Crystal	Symmetry	Theory	Anisotropy constant K in r2SCAN [MJ/m³]	Anisotropy energy per magnetic atom in r2SCAN [meV]	Orbital moment of the most magnetic atom in r2SCAN [μB]
CrWF6	R3	r2SCAN with spin-orbit coupling in second variation	23.49	8.255	-0.031
sodium technetium iodide (Na2TcI6)	R-3	r2SCAN with spin-orbit coupling in second variation	0.01	0.025	0.071
iridium manganese antimonide (Ir2MnSb)	I4/mmm	r2SCAN with spin-orbit coupling in second variation	-1.62	-0.628	0.033
MnGeTe3	R-3	r2SCAN with spin-orbit coupling in second variation	-5.06	-4.484	0.048
TaMnNi2 intermetallic	I-4m2	r2SCAN with spin-orbit coupling in second variation	4.53	1.466	-0.026
thallium manganese chloride (TlMnCl3)	P4/mbm	r2SCAN with spin-orbit coupling in second variation	0.01	0.007	0.002
cesium ruthenium chloride (CsRuCl6)	R-3m	r2SCAN with spin-orbit coupling in second variation	0.14	0.199	0.009